Simulation summary

K3SbSe3S (Cmc21) was studied in r2SCAN+rVV10, where its ΔHf equals -1.04 eV atom⁻¹.
PbBaCl2F2 (P4mm) was studied in HSE, where its computed electronic band gap equals 5.10 eV.